Computed values

MgPtTeO6 in P-31c, #163 by DFT-r2SCAN -> energy of formation -1.40 eV/atom
Ca3AgO4 in Pm-3m, #221 by DFT-r2SCAN -> energy of formation -2.47 eV/atom
Zr5Ti7O24 in P2, #3 by DFT-r2SCAN -> energy of formation -3.47 eV/atom
Sr12Al14O33 (S12A7) in I-4, #82 by DFT-r2SCAN -> energy of formation -3.26 eV/atom
LaAg2O4 in C2/c, #15 by DFT-r2SCAN -> energy of formation -1.49 eV/atom
Sr4ZnRe2O12 in R-3m, #166 by DFT-r2SCAN -> energy of formation -2.49 eV/atom
KNd2CuS4 in Cmcm, #63 by DFT-r2SCAN -> energy of formation -1.89 eV/atom
Ba2Sc2O5 in Ima2 by DFT-r2SCAN -> energy of formation -3.41 eV/atom
ordered SiTe0.5Se1.5 in Cm, #8 by r2SCAN+rVV10 -> energy of formation -0.37 eV/atom
TbCrTeO6 in P-31c by r2SCAN+U -> energy of formation -2.41 eV/atom
ordered Mg0.9375Zn0.0625O in P4/mmm, #123 by DFT-r2SCAN -> energy of formation -2.88 eV/atom
CaSb2F8 in C2/m by r2SCAN+rVV10 -> energy of formation -2.97 eV/atom
2H-silver gallate in P63/mmc, #194 by DFT-r2SCAN -> energy of formation -1.42 eV/atom
Ba6TeSe3S2 in C2/m, #12 by r2SCAN+rVV10 -> energy of formation -2.34 eV/atom
PbZrO3 (lead zirconium oxide) in Imma, #74 by DFT-r2SCAN -> energy of formation -2.70 eV/atom
Tb2Cu(SO4)2(TeO3)2 in P-1 by DFT-r2SCAN -> energy of formation -1.99 eV/atom